{"compound": "amorphous Si3N4 with 4.3 NH2 and 4.3 NH per nm², carrying the product of Mo(C6H6)2 → Mo(C6H6)* + C6H6", "system": "reaction Mo(C6H6)* + H2 → Mo(H2)* + C6H6 (with the co-reactant's H-H bond parted), A = 1.16 nm², P = 10 Pa", "method": "transition-state theory on rev-vdW-DF2//r2SCAN+rVV10", "remark": "not checked against measurements; a higher saddle may lie on the way; a lower path may exist; a structure isn't fully relaxed; includes a rearrangement of the surface; its edge-sharing tetrahedra may be unusually reactive; its electronic state is in doubt; one patch of a glass that a learned potential made; the adsorbed molecule has a nearly broken bond; the precursor's own reaction is doubtful; the products lie above the transition state; the saddle may be that of another motion; the slab has a lower form; with estimated vibrations", "log10(k/s⁻¹) from the adsorbed state at 250 °C": -7.2}
{"compound": "a-SiO2 with a surface OH coverage of 4.1 per nm²", "system": "reaction Ru(acac)2(CO)2 → Ru(acac)2(CO)* + CO (Ru(acac)2(CO)2 = bis(acetylacetonato)dicarbonylruthenium) at a full inhibitor layer of bis(dimethylamino)dimethylsilane (bound by SiMe2(NMe2)2 + H* → SiC4H12N* + C2H7N; 2.1 per nm²), less one molecule per cell,, A = 1.45 nm², P = 10 Pa", "method": "transition-state theory on rev-vdW-DF2//r2SCAN+rVV10", "remark": "not checked against measurements; an unconfirmed saddle; one patch of a glass that a learned potential made; the reference layer relaxed to a lower form; the slab has a lower form; with estimated vibrations", "log10(k/s⁻¹) from the adsorbed state at 250 °C": -13.1}